Calculated properties

4H-SiC (P6$_{3}$mc), (N$_{\mathrm{i}}$–O$_{\mathrm{i}}$) defect complex, 4H polytype, charge +1, Cs symmetry, local vibrational mode: the highest of 5 found about its light atoms
functional: PBEsol at r2SCAN's lattice
mode frequency (harmonic): 1308 cm-1

SiH3(NiPr2) adsorbed on α-cristobalite SiO2(101) with 4.9 Si-CH3 per nm², coverage 0.61 per nm², intact
functional: r2SCAN+rVV10
total Bader charge summed over the adsorbate atoms, net of nuclear charge: 0.01 e
change in vacuum level on adsorption: -0.17 eV